DFT results

[r2SCAN] orthorhombic PdB [Cmcm, #63]: lowest optical phonon at the zone centre (negative if imaginary) = 163.2 cm⁻¹
[PET-OMat-S (machine-learned potential)] rhombohedral MnV3Ta2 [R-3m, #166]: lowest optical phonon at the zone centre (negative if imaginary) = 148.0 cm⁻¹
[PBEsol] monoclinic Cs5H3F2 [C2/m, #12], +1.2% biaxial strain in the (001) plane: lowest optical phonon at the zone centre (negative if imaginary) = 34.03 cm⁻¹, mean electronic relative permittivity = 2.897, long-wavelength refractive index (mean over directions) = 1.702
[PET-OMAD-S (machine-learned potential)] cubic Cu3LaB [Pm-3m, #221]: lowest optical phonon at the zone centre (negative if imaginary) = -114.9 cm⁻¹
[r²SCAN+D3(BJ)] monoclinic diindium pentatelluride [C2/m, #12], +0.75% uniaxial strain along [010]: lowest optical phonon at the zone centre (negative if imaginary) = 28.84 cm⁻¹
[PBEsol] Ti7MnGe4 [C2/m], +0.8% biaxial strain in the (001) plane: lowest optical phonon at the zone centre (negative if imaginary) = 53.60 cm⁻¹
[HSE06+D3(BJ)] trigonal Hf3SSe4Te [P3m1, #156]: lowest optical phonon at the zone centre (negative if imaginary) = 23.56 cm⁻¹
[PBEsol] tetragonal Li2SrSiTe4 [I-42m, #121], +1.6% biaxial strain in the (001) plane: lowest optical phonon at the zone centre (negative if imaginary) = 47.41 cm⁻¹
[PET-MAD-S 1.6 (machine-learned potential)] tetragonal AgMgP [P4/nmm, #129]: lowest optical phonon at the zone centre (negative if imaginary) = 42.23 cm⁻¹
[r2SCAN] tetragonal HfBa2S2Se2 [I4/mmm, #139], +1.2% biaxial strain in the (001) plane: lowest optical phonon at the zone centre (negative if imaginary) = 57.32 cm⁻¹
[GAM] orthorhombic TaLi3Se2Te2 [Cmm2, #35]: lowest optical phonon at the zone centre (negative if imaginary) = 33.27 cm⁻¹
[r2SCAN] rhombohedral SnZnSc2O6 [R3, #146], +2% uniaxial strain along [0001]: lowest optical phonon at the zone centre (negative if imaginary) = 100.5 cm⁻¹, mean electronic relative permittivity = 4.290, long-wavelength refractive index (mean over directions) = 2.071, birefringence (extraordinary less ordinary index) = -0.032